First-principles data

At the PBEsol ΔSCF on r²SCAN+rVV10 geometries level, a surface Hf atom (bonded to 6 O, and to O of the adsorbate; 1.3 Å below the adsorbate-free surface's top heavy atom) beside intact adsorbed EtOH on clean monoclinic HfO$_{2}$($\bar{1}$11) slab (coverage 0.76 per nm²) (remark: its lab check passed, but had no case like this; less sure for a transition metal in a compound) shows a Hf 4f7/2 binding energy shift relative to the substrate peak of 0.06 eV.